[r2SCAN] Fe5Al2Si in I4/mmm: heat of formation = -0.19 eV/atom
[r²SCAN, against HSE06's band edges] monoclinic HgAg2SiSeS3 in Cm, Bi substitutional on S (Bi_S): donor CTL below the CB minimum = 0.64 eV, acceptor ionization energy ΔE_A from the valence band edge = 1.30 eV, trap depth of the deepest defect level, relative to the nearest band edge = 0.64 eV
[HSE06+D3] tetragonal ordered AlSb0.5P0.5 in I-42d: magnetization M = 0.00 μ_B/atom
[r²SCAN+rVV10] (11-20) rhombohedral ordered Cd0.5Zn0.5Se0.5S0.5 surface in R3m: semi-local DFT electron affinity (EA) = 4.41 eV, VBM depth below vacuum (semi-local functional) = 6.09 eV
[r2SCAN] (101) orthorhombic SrBaSb3 surface in Pnna (remark: on (101), N next to Ba and Sr, H to Sb): r2SCAN energy of NH3 fragments coadsorbed on neighboring sites = 0.02 eV
[PBEsol] orthorhombic Y3C2 in Fddd: mean atomic volume = 19.7 Å^3/atom
[r2SCAN] cubic OsInBa2O6 in Fm-3m: magnetization M = 0.00 μ_B/atom
[r²SCAN+rVV10] TlAuCl4 in C2/c: magnetization M = 0.00 μ_B/atom
[r²SCAN+U] orthorhombic Co2As2O5 in Pccn (remark: the magnetic order is undecided): magnetization M = 0.00 μ_B/atom
[a search for hops corrected in HSE06 (with a learned potential, which alone relaxed some or all structures)] orthorhombic Mn5Ba6O16 in Cmce (remark: here with no correction for the supercell's size): HSE06 migration energy for vacancy-mediated O diffusion along the most favorable pathway = 0.49 eV
[PBEsol] orthorhombic Sn3In2Ba3 in Cmcm: magnetization M = 0.00 μ_B/atom
[r2SCAN] hexagonal Nb2SiC in P63/mmc: heat of formation = -0.61 eV/atom